{"compound": "tetragonal Ge5Sn", "space_group": "I-4m2, tetragonal", "method": "PBE", "calculated Eg [eV]": 0.00}
{"compound": "La4S5O", "space_group": "Cm", "method": "HSE06@PBE", "calculated Eg [eV]": 3.35}